MS-B86bl gives a neutral Au vacancy in Au4Ag4Sn [I4/mmm] (27-atom cell, from the pure elements) (remark: doubtful: it includes the strain energy of another functional's geometry) a defect formation enthalpy ΔH_f of 0.68 eV.

hybrid DFT (HSE06) predicts that a (100) film of Ni2PdZr2 (approximately 10 Å thick, indexed in the ordered unit cell, with Fe on the outermost Ni sites) (remark: doubtful) has an E_vac − E_F of 3.58 eV.

PET-OMAD-S (machine-learned potential) gives the (10-10) face of Zn2Au2MgBa [P-3m1] (slab thickness = 3.9 Å) a γ_surf of 0.94 J/m2.

PBEsol+DMFT predicts that Cu3Au-type Pt3Mn has a largest lasting magnetic moment of any d shell in the paramagnetic regime of 3.960 μB and a largest equal-time local magnetic moment of any d shell of 4.067 μB.

hybrid DFT (HSE06) gives the (110) surface of SnGe3 [Imm2] (11.9 Å film, hydrogen-capped) a CBM depth below vacuum of 3.61 eV.

hybrid DFT (HSE06) predicts that the (110) face of Ag8Y [I4/mmm] (slab thickness = 6.2 Å) (remark: doubtful: it includes the strain energy of another functional's geometry) has a γ_surf of 0.77 J/m2.

DFT-LDA predicts that the (110) face of BiScSe [P4/nmm] (slab thickness = 8.1 Å) (remark: doubtful: it includes the strain energy of another functional's geometry) has a γ_surf of 0.62 J/m2.

DFT (r2SCAN) predicts that BaSr3S4 [P63/mmc] has a ΔH_f of -2.33 eV/atom.